First-principles data

crystal, case, theory, remark, mean effective coordination number CN_eff for cation plane 1 from the top surface and its counterpart from the bottom surface, mean effective coordination number CN_eff for cation plane 2 from the top surface and its counterpart from the bottom surface, mean effective coordination number CN_eff for cation plane 3 from the top surface and its counterpart from the bottom surface
unsupported (111) nanosheet comprising 5 cationic layers of c-ZrO2 (Fm-3m), with 2 H2O taken up on each face per 45 Å² cell, r2SCAN+rVV10, "not checked against measurements; the film left that phase as it relaxed, and what it became depends on the search", 5.9, 6.2, 6.3
a free-standing (100) film of 6 cation layers cut from non-polar orthorhombic (Pbcn) Hf0.5Zr0.5O2, "indexed on a 4.9 × 5.7 × 5.2 Å cell, Hf and Zr in alternate planes, with 1 × (O replaced by NH) on each face per 30 Å² cell", r2SCAN+rVV10, not checked against measurements; it may have no barrier to the lower form; only metastable, 4.7, 6.0, 5.9
(001)-cut slab of alpha-PbO2-type SnO2 (Pbcn) with 6 cationic layers and vacuum on both sides, "indexed on a 4.7 × 5.7 × 5.2 Å cell, 2×1 cell, with 3 HF taken up on each face per 54 Å² cell", r2SCAN+rVV10, not checked against measurements, 5.6, 6.0, 6.0